optB88-vdW run on AlInGa4P2Sb4 (space group Cm, #8) (remark: doubtful: it includes the strain energy of another functional's geometry) finished: formation energy per atom = -0.15 eV/atom
DFT-r2SCAN run on Mg2Hf4CN (space group P-3m1, #164) finished: formation energy per atom = -0.75 eV/atom
DFT (LDA) run on CdLaAuGa (space group F-43m) finished: formation energy per atom = -0.55 eV/atom
r2SCAN+rVV10+SOC run on zirconium tin platinum selenide (ZrSnPt3Se10) (space group P3m1, #156) finished: formation energy per atom = -0.66 eV/atom
DFT-HSE06 run on intermetallic Mo3W2Ru (space group P4/mmm, #123) finished: formation energy per atom = 0.13 eV/atom
MACE-MPA-0 (machine-learned potential) run on Y6Sb3Te2Se (space group C2/m, #12) finished: formation energy per atom = -1.36 eV/atom
DFT-PBEsol run on intermetallic Mg5TiAl2 (space group C222, #21) finished: formation energy per atom = 0.04 eV/atom
WC run on SrCl2 (space group Pnma) (remark: doubtful: it includes the strain energy of another functional's geometry) finished: formation energy per atom = -2.56 eV/atom [experiment: SrCl2 (cubic, Fm-3m): formation enthalpy = -828.9 kJ/mol, or -2.864 eV/atom (298 K)]
SG4 run on intermetallic Re7Os (space group P-6m2, #187) finished: formation energy per atom = -0.03 eV/atom
optB88-vdW run on CoNi2 (space group I4/mmm) finished: formation energy per atom = -0.01 eV/atom
DFT-HSE06 run on intermetallic Sn2CuIn (space group P4/mmm, #123) (remark: doubtful: it includes the strain energy of another functional's geometry) finished: formation energy per atom = 0.22 eV/atom
DFT-r2SCAN run on MgAgZn (space group P-6m2) finished: formation energy per atom = -0.12 eV/atom